First-principles data

1. amorphous Ta3N5, one He atom, at one cell's lowest site, centred 2.82 Å from the nearest atom of the undisturbed glass, closest contact He to N 2.84 Å, at rest: r2SCAN+rVV10 (remark: a learned potential made the glass) guest harm. vib. freq. (highest, glass fixed) 220 cm-1, 2nd highest harmonic vibrational wavenumber of the guest in the rigid glass 150 cm-1, 3rd highest harmonic frequency from the guest-only partial Hessian 100 cm-1
2. amorphous In-Ga-Zn oxide (In:Ga:Zn = 1:1:4), O atom (neighbours Ga at 1.87 Å (which has 3 O), Zn at 1.95 Å (4 O), Zn at 1.95 Å (4 O); 3.22 Å from the defect) at an O vacancy with one H 2.5 Å away (charge 0; as H on metal; the missing O was bonded to 1 In, 1 Ga and 2 Zn; the metals nearest to the vacant site are Ga at 1.8 Å, Zn at 2.1 Å, In at 2.4 Å, Zn at 2.5 Å and Ga at 3.3 Å): HSE06 on r2SCAN geometries (remark: a learned potential made the glass; this form is never the stable one in HSE06) integrated s spin density within the atom's PAW sphere 0.006 electrons, p-orbital spin population in the atom's PAW sphere 0.064 electrons
3. diamond-cubic Ge (Fd-3m), Nb on Ge's site, charge +1, Nb relaxed off the site, like an interstitial beside a vacancy, no free-carrier scattering: PBEsol (partly with r2SCAN force constants) + T-matrix and Boltzmann transport (remark: the same calculation in r2SCAN missed its lab check on dopants that give free carriers; rough, as it's largely extrapolated to long waves; rough, as its electronic state depends on the k-points; the host's gap nearly or wholly closes in this functional; rough, as an atom is too loosely held to be harmonic; the force constants are rough; sensitive to a small gap between the defect's levels) κL at room temperature with 1 × 10²¹ defects/cm³ 6.25 W/(m·K)
4. hydroxylated α-cristobalite SiO2(101) (single silanols, 4.9 OH/nm²), surface O atom (bonded to H and Si, and to Ru of the adsorbate; 0.1 Å above the adsorbate-free surface's top heavy atom) beside the adsorbed product of the step O-Ru(EtCp)* + H2O + H2O → O-Ru(OH)* + EtCpH + H2O (earlier: Ru(EtCp)(dmpd) binds at O-H and loses dmpd as Hdmpd; dmpd = 2,4-dimethylpentadienyl), coverage 0.61 per nm²: HSE06 ΔSCF on r2SCAN+rVV10 geometries (remark: its lab check passed, but had no case like this; the product may have lower forms) O 1s binding energy (referenced to the vacuum level of the adsorbate-free surface, calibrated to one measured line) 539.24 eV, EB(O 1s) − EB(substrate O 1s) 1.29 eV
5. CuAu-ordered Ga0.5Al0.5As, point defect Re(Ga), an ordered alloy, in the growth that favours it most, with chemical potentials relative to the elements of 0 eV for Re and -0.75 eV for Ga: r2SCAN with HSE06 band edges (remark: the defect may not keep this charge in a larger cell; not checked against measurements) formation energy E_f of the defect with charge -2 for a Fermi level at the top of the valence band 6.68 eV, formation energy E_f of the defect with charge -3 for a Fermi level at the top of the valence band 8.91 eV
6. baddeleyite-type hafnium(IV) oxide, (Va(O) + Si(Hf)) complex, on the O site with 3 Hf neighbours at a mean 2.08 Å, net spin 0 μB at charge +2 and 1 μB at charge +1: DD-r2SCAN (remark: one charge is never the lowest (negative U); the host also self-traps holes; such values missed their lab check) PL FWHM (0 K, hole capture, initial charge +1) 0.51 eV
7. the reactant complex of the gas-phase protolysis InCl3 + HN(CH3)2 → In(N(CH3)2)Cl2 + HCl, singlet: PW6B95-D3(BJ)//ωB97X-D3(BJ) (remark: not checked against measurements) relative enthalpy at 298 K (vs. separated reactants) -135.3 kJ/mol
8. ordered Mg0.75Cd0.25Te (No. 215), point defect As(Cd), an ordered alloy: DD-RSH-CAM (remark: spin-orbit coupling matters here, and is left out; a charge may not be stable) (2-/1-) charge transition level above the VBM 3.14 eV, (2-/1-) charge transition level below the CBM 0.22 eV, (3-/2-) charge transition level above the VBM 3.33 eV, (3-/2-) charge transition level below the CBM 0.02 eV
9. the reaction cyclo[CCH(O)CH2CH2CCHCH2CH2]* → cyclo[CCH(O)CH2CH2CCHCHCH2]* + H* on Rh(100): harmonic transition-state theory on rev-vdW-DF2 (remark: this method missed its lab check on barriers; the path may rise further; only an estimate, as no saddle converged) log10 of the forward rate constant in s⁻¹ at 200 °C 10.1, log10 of the forward rate constant in s⁻¹ at 300 °C 10.5, log10 of the forward rate constant in s⁻¹ at 400 °C 10.9, log10 of the reverse rate coefficient in s⁻¹ per surface site at 300 °C, for unit coverages of the reacting species 4.4
10. wurtzite GaN with Mg on 12.5% of the cation sites and Ge on 12.5% of the cation sites, stress-free, one quasi-random Ga36Mg6Ge6N48 cell, uniform polarization reversal through the layered hexagonal structure: LDA (remark: not checked against measurements) switching barrier Eb 403.8 meV per formula unit, energy difference between the reversed and initial states at fixed dopant positions -0.2 meV per formula unit, Ps = ΔP/2 along the c axis 134.8 μC cm⁻²
11. rutile SnO2 (P42/mnm), Mn on Sn's site, neutral, 3 unpaired electrons, 1e20 defects/cm³, averaged over directions: HSE06 (partly with r2SCAN force constants) + T-matrix and Boltzmann transport (remark: the same calculation in r2SCAN missed its lab check; leaves out scattering by the defect's spin or reorientation) κph at T = 200 K 65.7 W/(m·K), κph at T = 400 K 30.3 W/(m·K), κph at T = 600 K 19.6 W/(m·K)
12. amorphous 1:4:1 indium-gallium-zinc oxide, H atom (of a hydroxyl; nearest O at 1.041 and 1.43 Å; its O has Zn at 2.09 Å (which has 4 O), In at 2.13 Å (5 O), Zn at 2.22 Å (5 O)) at interstitial H (charge -1; as a hydroxyl; nearest metals Zn at 2.4 Å, Ga at 2.5 Å, In at 2.6 Å, Zn at 2.7 Å and Zn at 2.7 Å): LAK on r2SCAN geometries (remark: such values missed their lab check, which had only other elements; a learned potential made the glass; it may ionize in a larger cell; metals trap two of the electrons, and in HSE06 such forms are almost never as stable as charge +1) C_Q(²H) 0.111 MHz, asymmetry parameter η of the electric field gradient tensor 0.10
13. zinc-blende boron nitride, (Va(B) + S(N)) complex, charge +1, spin 1/2, about Cs symmetry, nucleus: B with 4 N at 1.54 to 1.56 Å, 1.54 Å from the atom with the most spin, mean of 2 alike: HSE06 (remark: may be spin-contaminated; in a test radical the isotropic part was over 25% off the all-electron value) smallest-magnitude ¹¹B A-tensor principal component -12.5 MHz, principal ¹¹B hyperfine coupling constant with the second-largest absolute value -20.5 MHz, largest-magnitude principal value of A(¹¹B) -21.8 MHz, core-polarization contribution to the ¹¹B isotropic hyperfine coupling constant 1.40 MHz
14. WSi2 (tungsten silicide) (No. 139), point defect Ga(Si): optB86b-vdW on r2SCAN geometries (remark: not checked against measurements; may not be converged with the cell's size) heat of solution of gallium (references: bulk Ga and bulk Si) 0.41 eV
15. ordered Mg0.25Zn0.75Se (No. 215), point defect Mo(i), an ordered alloy, in the growth that favours it most, with chemical potentials relative to the elements of 0 eV for Mo: r2SCAN with HSE06 band edges (remark: a lower state may be missing; not checked against measurements) formation energy E_f of the defect with charge +2 for a Fermi level at the top of the valence band 1.07 eV, formation energy E_f of the defect with charge +1 for a Fermi level at the top of the valence band 2.53 eV, formation energy E_f of the defect with charge 0 for a Fermi level at the top of the valence band 4.76 eV, formation energy E_f of the defect with charge -1 for a Fermi level at the top of the valence band 7.54 eV, formation energy E_f of the defect with charge -2 for a Fermi level at the top of the valence band 10.98 eV, ΔHf (EF = E_VBM + Eg/2) 3.71 eV
16. hydroxylated bixbyite In2O3(111) (3.4 bridging OH nm⁻²), reaction O-H* + InMe2Cl → O-InMeCl* + CH4 (first ligand exchange), 1.78 nm² cell: ωB97M-V//r2SCAN+rVV10 (remark: r2SCAN+rVV10 missed its lab check on barriers; a higher saddle may lie on the way) activation energy with respect to the adsorbed reactant 1.70 eV, ETS − E(separated reactants) -0.51 eV, reverse barrier from the adsorbed products 1.70 eV
17. pristine Si(100) in the p(2×2) buckled-dimer reconstruction after an uptake of 1.7 HF nm⁻², recoil ejection of SiF from the surface, kick along the outward normal to the group SiF as a whole, which has 3 Si-Si bonds to the surface and whose Si lies 1.50 Å below the highest atom, 1.18 nm² cell at 0 K, one trajectory after a recoil of 8.453 eV: r2SCAN molecular dynamics restoring force on the SiF group at t = 101.8 fs 0.76 eV/Å, restoring force on the SiF group at t = 127.3 fs 0.46 eV/Å, restoring force on the SiF group at t = 157.3 fs 0.25 eV/Å
18. HfSiO4 (hafnium(IV) silicate) (No. 141), point defect La(Hf), charge 0, spin 1/2, about C1 symmetry, nucleus: Si with 4 O at 1.59 to 1.65 Å, 1.65 Å from the atom with the most spin: r2SCAN on HSE06 geometries (remark: the defect's images may have set the spin's place) Voronoi atomic spin population ρ -0.009 electrons
19. monoclinic zirconium(IV) oxide, point defect Cu(Zr), net spin 1 μB at charge 0 and 0 μB at charge -1: HSE06 (remark: the spin is unsure) mass-weighted structural difference ΔQ = (Σ mi ΔR_i²)^½ between charge states 0 and -1 2.80 amu^½ Å, ΔR_max between charge states 0 and -1 0.22 Å
20. diffusion of hafnium in bulk iridium: GGA-PBEsol (remark: the same calculation in r2SCAN missed its lab check) migration energy of the Hf–vacancy pair on Ir sites 2.78 eV
21. layered hexagonal (held flat) AlN with Be on 8.33% of the cation sites and Ti on 8.33% of the cation sites, stress-free, one quasi-random Al40Be4Ti4N48 cell: r2SCAN+rVV10 effective number of nearest neighbors of Al 4.6, mean bond length around Al 1.938 Å, effective number of nearest neighbors of Be 3.7, mean bond length around Be 1.852 Å, effective number of nearest neighbors of Ti 4.6, mean bond length around Ti 1.956 Å
22. (0001)-oriented 4H-SiC with its surface capped by H atoms, reaction Cl(g) + H* → HCl(g) (abstraction by a radical) at a surface Si atom, 0.98 nm² cell: HSE06-D3(BJ)//r2SCAN+rVV10 (remark: not checked against measurements) reaction energy from separated reactants to separated products -0.62 eV, pre-desorption reaction energy E_rxn (vs. separated reactants) -0.92 eV, ΔE for desorption of the volatile product 0.31 eV
23. dissociation step *Co(CH2CHCH2)(CO)2 → *Co(CH2CHCH2)(CO) + *CO on the (110) facet of CoSi2 terminated by both Co and Si: harmonic transition-state theory on rev-vdW-DF2 (remark: this method missed its lab check on barriers; the saddle is mainly another motion than the bond's breaking) log10 of the forward rate constant in s⁻¹ at 200 °C 7.2, log10 of the forward rate constant in s⁻¹ at 300 °C 8.2, log10 of the forward rate constant in s⁻¹ at 400 °C 8.9, log10 of the reverse rate coefficient in s⁻¹ per surface site at 300 °C, for unit coverages of the reacting species 5.0
24. reconstructed β-Si3N4(0001) surface, free of adsorbates, one impact of a neutral 15 eV Ar atom, incident along the normal, on a line that passes 1.78 Å from N 0.8 Å below the top and 0.46 Å from Si 1.9 Å below the top, slab at 0 K, depths below the host's highest atom, negative above it: r2SCAN molecular dynamics (remark: one trajectory, not a mean) kinetic energy of the substrate at t = 1.3 fs 0.00 eV, kinetic energy of the substrate at t = 8.9 fs 0.00 eV, kinetic energy of the substrate at t = 16.7 fs 0.04 eV, kinetic energy of the substrate at t = 24.9 fs 0.42 eV, kinetic energy of the substrate at t = 35.3 fs 2.47 eV, kinetic energy of the substrate at t = 37.8 fs 3.37 eV